{"compound": "K2BeSe2", "space_group": "Ibam", "method": "r2SCAN+rVV10", "bulk modulus [GPa]": 29}
{"compound": "MgAl2Ti3O10", "space_group": "Amm2", "method": "r2SCAN", "bulk modulus [GPa]": 192}
{"compound": "Zr4Ru7As6", "space_group": "Im-3m", "method": "r2SCAN", "bulk modulus [GPa]": 205}
{"compound": "LiInSeS", "space_group": "R3m", "method": "r2SCAN+rVV10", "bulk modulus [GPa]": 52}
{"compound": "KGeAs", "space_group": "P63mc", "method": "r2SCAN+rVV10", "bulk modulus [GPa]": 38}
{"compound": "NaBa4Ge2ON5", "space_group": "P-1", "method": "r2SCAN", "bulk modulus [GPa]": 68}
{"compound": "MnPdPt2O6", "space_group": "Cmmm", "method": "r2SCAN+U", "bulk modulus [GPa]": 212}
{"compound": "Ti6Fe15Si7", "space_group": "R-3", "method": "r2SCAN", "bulk modulus [GPa]": 250}